Simulation summary

## tetragonal Cr₇Ge in P-4m2
DFT (r2SCAN) results
mass per unit volume: 6.91 g/cm³
formation energy with respect to competing phases: 22 meV atom⁻¹
crystal binding energy relative to isolated atoms: 3.52 eV atom⁻¹
density of states at the Fermi level: 0.42 per eV per atom

## hexagonal NbHf₂Co₂N₅ in P6₃/mmc
DFT (r2SCAN) results
mass per unit volume: 9.24 g/cm³
formation energy with respect to competing phases: 160 meV atom⁻¹
crystal binding energy relative to isolated atoms: 6.26 eV atom⁻¹

## orthorhombic WVN₃ in Pca2₁
DFT (r2SCAN) results
mass per unit volume: 9.05 g/cm³
formation energy with respect to competing phases: 106 meV atom⁻¹
crystal binding energy relative to isolated atoms: 6.12 eV atom⁻¹

## monoclinic Rh₂FeLiO₅ in P2₁/m
r²SCAN+U results
mass per unit volume: 6.06 g/cm³